Computed values

Compound & Case & Method & Ga–Si distance (center to ligand) [Å] & Angle Si-Ga-Si [degrees] \\
\hline
gaseous Ga(SiH3)3⁻ & doublet, anion of: tris(silyl)gallium & ωB97X-D3(BJ) & 2.394 & 114 \\